DFT results

| Crystal | Space group | System | Functional | Remark | Result |
|---|---|---|---|---|---|
| Ba₃SrRu₄O₁₂ | Pm | - | HSE06 | - | maximum atom-resolved spin moment 1.399 μ_B |
| Ir5Co4 | I4/mmm | (110) surface, 11.0 Å film | r2SCAN | not the ground state | net magnetic moment μ 1.1 μB per atom |